Calculated properties

tetragonal (P42/nmc) Hf0.5Zr0.5O2 with Ga on 6.25% of the cation sites and F on 3.12% of the anion sites (stress-free, one quasi-random Hf15Zr15Ga2O62F2 cell) was studied in r²SCAN+rVV10 (remark: the tetragonal cell is distorted, and is tetragonal only on average), where its effective number of nearest neighbors of O equals 3.2, its average first-shell bond length of O equals 2.116 Å, its effective number of nearest neighbors of F equals 2.4 and its average first-shell bond length of F equals 2.174 Å.